Q: What does transition-state theory on rev-vdW-DF2//r2SCAN+rVV10 give for the reaction O-H* + Ru(cymene)(chd) → O-Ru(cymene)(chd·H)* (Ru(cymene)(chd) = (1,3-cyclohexadiene)(p-cymene)ruthenium) at a full inhibitor layer of (dimethylamino)trimethylsilane (bound by SiMe3(NMe2) + H* → SiC3H9* + C2H7N; 2.8 per nm²), less one molecule per cell, on OH-terminated amorphous SiO2 (4.1 OH nm⁻²) (1.45 nm² cell, gas at 10 Pa) (remark: not checked against measurements; an unconfirmed saddle; one patch of a glass that a learned potential made; the product can fall back, so it assumes a further step that takes 1 s; the slab has a lower form; with estimated vibrations)?
A: The log10(r_net / s⁻¹) per site at 150 °C, competing reactions neglected is -19.9, the log10(r_net / s⁻¹) per site at 250 °C, competing reactions neglected is -19.2 and the log10(r_net / s⁻¹) per site at 350 °C, competing reactions neglected is -18.8.

Q: What does rev-vdW-DF2 give for the Al(CH3)2 adsorbate on a NiAl(110) slab with Al/Ni termination and 3.7 preadsorbed C5H5 per nm² (1.64 nm² cell) (remark: an adsorbed state may be short-lived)?
A: The Bader charge on the adsorbate (net) is 0.53 e, the change in work function due to adsorption is 0.18 eV and the highest unscaled harmonic adsorbate frequency ω_max is 3041 1/cm.

Task: estimate the ωB97M-V//r2SCAN+rVV10 result for bis(1-dimethylamino-2-propoxo)nickel adsorbed on hydroxylated α-Al2O3(0001), with 15.3 bridging OH per nm² (coverage 0.73 per nm², intact) (remark: not checked against measurements).
Answer: adsorption energy E_ads (negative = exothermic) -1.42 eV

Q: What does harmonic transition-state theory on r2SCAN+rVV10//rev-vdW-DF2 give for the reaction CH3C(C)CHC(CH3)CH2O* → CH3C(C)CHC(CH3)CHO* + H* on Ru(10-11) (remark: the same calculation in rev-vdW-DF2 missed its lab check on barriers)?
A: The log10(k1/s⁻¹), forward step, T = 200 °C is 8.4, the log10(k1/s⁻¹), forward step, T = 300 °C is 9.3, the log10(k1/s⁻¹), forward step, T = 400 °C is 10.0 and the log10 of the reverse reaction rate per site in s⁻¹ at unit coverages and 300 °C is 0.0.

Task: estimate the PBEsol on r2SCAN+rVV10 geometries result for an unsupported 5-cation-layer ZrO2 (111) slab cleaved from the monoclinic P21/c phase (with 3 H2O taken up on each face per 49 Å² cell) (remark: the same calculation in r2SCAN+rVV10 missed its lab check).
Answer: E_surf (mean of both faces, relative to the crystal and free H2O at 0 K) -0.02 J/m² and total-energy change on adsorption per H2O added to the pristine slab (negative if stabilizing) -1.340 eV

Task: estimate the r2SCAN with semicore states result for an O atom (bonded to 2 In and 1 Ga at 1.86 to 2.18 Å) in amorphous phase of In-Ga-Zn-O with 2:1:1 cation stoichiometry (defect-free, quenched sample 6) (remark: such values missed their lab check; a learned potential made the glass).
Answer: C_Q (e²qQ/h) of ¹⁷O 4.96 MHz

Q: What does RPBE//rev-vdW-DF2 give for cyclo-C(CH3)N(CH3)SiN(CH3) adsorbed on Ir(111) (remark: the same calculation in rev-vdW-DF2 missed its lab check)?
A: The E_f (vs. CH4(g), NH3(g), SiH4(g), H2(g)) is 4.45 eV.

Task: estimate the r²SCAN result for anti-CdI2-type Ti2O (space group P-3m1) (r2SCAN structure).
Answer: a-axis ρ₀λ figure of merit in the constant-mean-free-path approximation 20.8 ×10⁻¹⁶ Ω m², resistivity–mean free path product for transport along c, constant-λ approximation 11.1 ×10⁻¹⁶ Ω m² and ρ·λ (constant-MFP model, with ρ taken as 3/Tr σ) 16.1 ×10⁻¹⁶ Ω m²

Task: estimate the ωB97M-V/SMD//B3LYP-D4 with 12 explicit outer waters result for the formation of [Ga(C6H5N3)(H2O)5]³⁺ from [Ga(H2O)6]³⁺ and C6H5N3 in water with loss of H2O (ligand, in any protonation state: benzotriazole) (remark: this method missed its lab check; the method's mean absolute error on like measurements is 1.8 log units).
Answer: log10 of the complex formation constant at 25 °C -1.7 and standard molar Gibbs energy of reaction at 25 °C 9.4 kJ/mol

Q: What does detailed balance with unit sticking on rev-vdW-DF2 give for CH3CH2OH/Cu(111) (remark: this method missed its lab check on binding energies)?
A: The common logarithm of the desorption rate coefficient k_des in s⁻¹ at 200 °C is 11.3, the common logarithm of the desorption rate coefficient k_des in s⁻¹ at 300 °C is 12.0 and the common logarithm of the desorption rate coefficient k_des in s⁻¹ at 400 °C is 12.5.

Task: estimate the r2SCAN ΔSCF result for an O atom (bonded to 3 W at 2.21 to 2.40 Å and 2 Hf at 2.29 to 2.36 Å; 1.5 Å into the monoclinic HfO2(010) from the electrode's outer plane) in a stack of monoclinic HfO2(010) between W(110) electrodes with 5.6 more O per nm² (remark: atoms' shifts narrowly missed their lab check; one small model of the interface; the oxide's binding energies are probably too high).
Answer: O 1s core-level binding energy referenced to EF and calibrated against one experimental peak 531.22 eV

Q: What does PBEsol on r2SCAN geometries give for slip by 1/3[2-1-10] on (01-11) in WC (space group P-6m2) (remark: not checked against measurements)?
A: The γ_usf with in-plane atomic positions held fixed and relaxation along the plane normal is 3604 mJ/m².

Q: What does transition-state theory on PBE0-D3(BJ) give for the gas-phase reaction SiMe3Cl + NH3 → SiMe2Cl(NH2) + CH4 (remark: not checked against measurements; the barrier from the reactants' complex may be much higher)?
A: The log10 of the pseudo-first-order rate coefficient (s⁻¹) at 200 °C under 100 Pa of the co-reactant is -21.2, the log10 of the pseudo-first-order rate coefficient (s⁻¹) at 300 °C under 100 Pa of the co-reactant is -17.0 and the log10 of the pseudo-first-order rate coefficient (s⁻¹) at 400 °C under 100 Pa of the co-reactant is -14.1.

Task: estimate the optB88-vdW//rev-vdW-DF2 result for SiIOC(CH3)(CHC(CH3)(O)) adsorbed on Co/Si-terminated CoSi(100) (remark: the same calculation in rev-vdW-DF2 missed its lab check; close to its periodic image, so may depend on the cell's size).
Answer: ΔE_form against gas-phase CH4, H2O, SiH4, HI and H2 1.28 eV

Task: estimate the r2SCAN+rVV10 result for the band of the symmetric Si-Cl stretch of Cl bonded to Si (mixed with the Si-Si stretch of SiH bonded to two Cl and Si; one mode per cell) at the reacting site after the step SiH2Cl2(g) → SiHCl2* + H* (at the two atoms of one dimer (bare Si and bare Si)) on clean Si0.5Ge0.5(001)-2×1 (2.5 nm² cell) (remark: not checked against measurements; this method's intensities are noisy on Si and Ge, and weak ones by twofold or more; the product may have lower forms).
Answer: IR intensity per cell from the dynamic dipole normal to the surface 21 km/mol

Task: estimate the ωB97M-V/SMD//B3LYP-D4 with 12 explicit outer waters result for HPO4²⁻(aq) (singlet, protonated at phosphoryl O; ligand, in any protonation state: phosphate).
Answer: average total charge on the outer waters (IAO analysis) -0.63 e

Q: What does RPBE give for Mo substituting for Si at the coincidence interface of tetragonal MoSi2(110) with Si-terminated 3C-SiC(111) (one antisite atom per 0.71 nm², matched at 4:9 surface cells, rotated by 0.1°, SiC strained by -2% and -2.3%) (remark: not checked against measurements; an idealized interface, with no sites tried inside the SiC)?
A: The segregation energy at the most stable site, relative to a substitutional site in bulk MoSi2 (negative = favorable segregation) is -3.31 eV.

Task: estimate the LAK result for lanthanum palladium silicide (La3Pd5Si) (space group Imma, No. 74) (r2SCAN structure, axes a < c < b).
Answer: G/A (ballistic) across (001) 0.205 ×10¹⁵ S/m², G/A (ballistic) across (100) 0.262 ×10¹⁵ S/m², G/A (ballistic) across (010) 0.221 ×10¹⁵ S/m², G/A (ballistic) across (110) 0.255 ×10¹⁵ S/m², G/A (ballistic) across (101) 0.240 ×10¹⁵ S/m² and G/A (ballistic) across (011) 0.215 ×10¹⁵ S/m²

Q: What does optB88-vdW//rev-vdW-DF2 give for SiBrCl3 adsorbed on Si-terminated tetragonal WSi2(112) (remark: the same calculation in rev-vdW-DF2 missed its lab check)?
A: The E_ads (negative if bound) is -0.56 eV and the E_f (vs. HCl(g), SiH4(g), HBr(g), H2(g)) is -3.77 eV.

Q: What does ωB97X-D3(BJ) give for the gas-phase reaction CH3CH2SH + SiF(OSiH3)3 → HF + Si(OSiH3)3(SCH2CH3) (second reactant: a molecular model of a fluoride; surface modeled: silica)?
A: The entropy of the singlet transition state relative to the separated reactants at 298 K and 1 bar is -209.8 J/(mol K) and the zero-point energy correction to the activation enthalpy from separated reactants (singlet pathway) is 1.2 kJ/mol.

Task: estimate the ωB97M-V//ωB97X-D3(BJ) result for the reaction SnFCl(g) + e⁻ → SnCl(g) + F⁻(g) (remark: not checked against measurements).
Answer: thermochemical threshold at 0 K 1.74 eV

Q: What does LAK on r2SCAN geometries give for a Zn atom (bonded to 4 O at 1.94 to 1.98 Å) in a-InZnO (In:Zn = 1:3) (defect-free, quenched sample 1) (remark: such values missed their lab check; a learned potential made the glass)?
A: The ⁶⁷Zn quadrupole coupling constant (C_Q) is -11.1 MHz.

Task: estimate the B2GP-PLYP-D3(BJ)//ωB97X-D3(BJ) result for the reaction WO2Br2(g) + e⁻ → WOBr2⁻(g) + O(g) (remark: not checked against measurements).
Answer: thermochemical threshold at 0 K 5.30 eV

Task: estimate the ωB97M-V/SMD//B3LYP-D4 with no outer waters result for [Fe(CH3O3S)(H2O)5]²⁺ dissolved in water (octahedral, sextet, ligand bound by 1 sulfuryl O; ligand, in any protonation state: methanesulfonate).
Answer: HOMO energy -11.276 eV, LUMO eigenvalue (state may have diffuse character) -2.390 eV, continuum solvation energy -1022.4 kJ/mol and dipole moment in the center-of-mass frame 24.11 D

Task: estimate the scalar-relativistic r2SCAN result for an isolated pair of neutral Mn and Sb atoms (lowest electronic state found, spin-unrestricted).
Answer: mean-square total spin ⟨S²⟩ at a distance of 0.7 Å 2.02, mean-square total spin ⟨S²⟩ at a distance of 0.8 Å 2.02, mean-square total spin ⟨S²⟩ at a distance of 0.9 Å 2.01, mean-square total spin ⟨S²⟩ at a distance of 1 Å 2.02, mean-square total spin ⟨S²⟩ at a distance of 1.1 Å 2.04 and mean-square total spin ⟨S²⟩ at a distance of 1.2 Å 6.01

Q: What does PW6B95-D3(BJ)//ωB97X-D3(BJ) give for the metathesis reaction NbF5 + SiH2Cl2 → NbHF4 + SiHCl2F in the gas phase (remark: not checked against measurements)?
A: The enthalpy of reaction at 298 K is 16.5 kJ/mol.

Q: What does ωB97X-D3(BJ) give for gaseous RhO(OH)2 (name: dihydroxooxorhodium)?
A: The ZPE is 0.836 eV, the lowest harmonic frequency is 182 1/cm and the largest harmonic wavenumber is 3824 1/cm.

Task: estimate the HSE06 result for an O vacancy in amorphous In-Zn oxide (In:Zn = 1:1) (mean over 5 sites with 2 In + 2 Zn around the O site) (remark: a learned potential made the glass; not checked against measurements).
Answer: lowest single-hop barrier, charge +2, vacancy moving 0.80 eV

Task: estimate the rev-vdW-DF2 with spin-orbit coupling result for the 2D heterojunction of monolayer MoS2 and polar α-In2Se3-structured monolayer Ga2S3 (2×2 on √3×√3 cells, rotated by 30°, the polar layer strained to fit, the polar layer's dipole towards MoS2, which lies on its fourfold side) (remark: not checked against measurements).
Answer: energy of the MoS2 valence-band top with respect to the polar layer's valence-band top -0.357 eV, MoS2 VBM vs. vacuum below the polar layer -7.374 eV, conduction band edge difference (MoS2 minus polar layer) -0.317 eV and E_CBM(MoS2) − E_vac(below the polar layer) -5.694 eV

Q: What does scalar-relativistic ωB97M-V give for an isolated pair of neutral Ne and Ag atoms (lowest electronic state found, spin-unrestricted) (remark: unlike r2SCAN's)?
A: The twice the total spin projection (2S_z) at 0.2 Å is 1, the twice the total spin projection (2S_z) at 0.3 Å is 1 and the twice the total spin projection (2S_z) at 0.35 Å is 1.

Q: What does GGA-PBEsol give for the band of the antisymmetric Si-H stretch of SiH3 bonded to Si (2 modes per cell) at the reacting site after the step SiH4(g) → SiH3* + H* (at an adatom and the nearest rest atom (bare Si and bare Si)) on clean Si(111)-2×2 with adatoms (1.5 nm² cell) (remark: not checked against measurements; the product may have lower forms; rough, from few k-points)?
A: The IR intensity per cell summed over both in-plane directions is 320 km/mol.

Task: estimate the HISS result for platinum in an interstitial position in β-silicon nitride (net spin 0 μB at charge 0 and 1 μB at charge -1) (remark: one charge is never the lowest (negative U); such barriers missed their lab check, and real ones can be far lower).
Answer: classical barrier to electron trapping by the defect in charge state 0, from configuration-coordinate curves 0.07 eV and ΔEb for e⁻ capture (Marcus), initial charge state 0 0.07 eV